First-principles data

crystal  symmetry  case  functional  result
karrooite (MgTi$_{2}$O$_{5}$)  Cmcm, #63  biaxial ε$_{∥}$ = +2%, (001) plane  PBE  energy relative to the unstrained cell 9.463 meV/atom; mean in-plane stress, positive in tension 6.599 GPa
MoSeTe  P$\bar{6}$m2, #187  [1$\bar{1}$00] axis strained uniaxially by +0.75%  optB88-vdW  energy relative to the unstrained cell 0.493 meV/atom; uniaxial stress, positive in tension 0.922 GPa
cesium rubidium iodide (Cs$_{2}$RbI$_{3}$)  I4/mmm, #139  uniaxial [001] strain of +3%, laterally clamped  PBEsol  energy relative to the unstrained cell 3.221 meV/atom; uniaxial stress, positive in tension 0.604 GPa
Sb2SeTe2  C2/m  +1.5% biaxial strain in the (001) plane, other dimensions held  PET-OMAD-S+D3(BJ) (machine-learned potential)  energy relative to the unstrained cell 3.918 meV/atom; mean in-plane stress, positive in tension 1.420 GPa
wurtzite CuCl  P6$_{3}$mc, #186  biaxial ε$_{∥}$ = -1%, (0001) plane  GFN1-xTB (tight binding)  energy relative to the unstrained cell 0.943 meV/atom; mean in-plane stress, positive in tension -0.723 GPa
In$_{4}$Ga$_{2}$P$_{3}$Sb$_{3}$  Cm, #8  biaxial ε$_{∥}$ = +1.6%, (001) plane  LAK  energy relative to the unstrained cell 4.347 meV/atom; mean in-plane stress, positive in tension 1.477 GPa
vanadium titanium zirconium nitride (VTi$_{2}$ZrN$_{4}$)  P2/m, #10  +2% (010) biaxial strain, out-of-plane dimension fixed  PET-OMat-S (machine-learned potential)  energy relative to the unstrained cell 14.03 meV/atom; mean in-plane stress, positive in tension 10.62 GPa
magnesium zinc selenide (MgZnSe$_{2}$)  Cm, #8  biaxial ε$_{∥}$ = -0.8%, (100) plane  PET-MAD-S 1.6 (machine-learned potential)  energy relative to the unstrained cell 0.846 meV/atom; mean in-plane stress, positive in tension -0.706 GPa
Si$_{2}$GeSn  P$\bar{4}$m2, #115  biaxial ε$_{∥}$ = +0.75%, (001) plane  MACE-MPA-0 (machine-learned potential)  energy relative to the unstrained cell 0.776 meV/atom; mean in-plane stress, positive in tension 0.669 GPa
Zr$_{3}$Cl$_{4}$F$_{2}$  -  2D slab, uniaxial strain ε$_{yy}$ = +0.75%, y in-plane and ⊥ shortest lattice vector  SevenNet-l3i5 (machine-learned potential)  energy relative to the unstrained cell 0.334 meV/atom; uniaxial stress, positive in tension 0.477 N/m
mercury cadmium zinc sulfide (HgCd$_{2}$Zn$_{2}$S$_{5}$)  R3m, #160  biaxial ε$_{∥}$ = +2%, (0001) plane  Stillinger-Weber (force field)  energy relative to the unstrained cell 8.089 meV/atom; mean in-plane stress, positive in tension 2.771 GPa
Ba2Mn2Sb2O  P63/mmc  +2% biaxial strain in the (0001) plane, other dimensions held  MACE-MPA-0 (machine-learned potential)  energy relative to the unstrained cell 7.631 meV/atom; mean in-plane stress, positive in tension 2.061 GPa